DFT results

Compound, Symmetry, Theory, Net magnetic moment [μB/atom]
TiClF, P63/mmc, HSE06 hybrid DFT, 0.35